Computed values

Formula & Case & Functional & Remark & Result \\
\hline
F on O's site in amorphous InGaZnO4 (cooled at 3 K/ps) & at an O site originally bonded to Ga at 1.88 Å, Zn at 2.02 Å, Zn at 2.10 Å, In at 2.29 Å & HSE06 & a learned potential made the glass; not checked against measurements; one site in one model & Fermi level, counted upwards from the conduction band minimum, at which the ion takes two electrons and parts into a neutral O vacancy and a distant ion (charge +1) 0.87 eV \\
reaction CH3OH* → CH3O* + H* on Ir(211) precovered with 1.6 hfac per nm² & 1.82 nm² cell, hfac: hexafluoroacetylacetonate & r2SCAN+rVV10//rev-vdW-DF2 & not checked against measurements & reaction energy with each species adsorbed separately -0.37 eV \\